First-principles data

With DFT (PBE), we obtain for an atomically thin sheet of trigonal HfSeTe (P3m1) (layer count 2) (remark: doubtful) a work function Φ of 4.8 eV.

Calculations on the (11-20) face of trigonal intermetallic Al2Ni (P-3m1) (t_film = 5.6 Å) with DFT (PBE) yield a work function Φ of 4.2 eV.

Calculations on the (111) face of antifluorite Be2B (t_film = 10.6 Å) with DFT (PBE) yield a work function Φ of 4.5 eV.

With optB88-vdW, we obtain for the (001) face of cubic zinc antimonide ZnSb2 (Pa-3) (t_film = 9.8 Å) a work function Φ of 4.1 eV.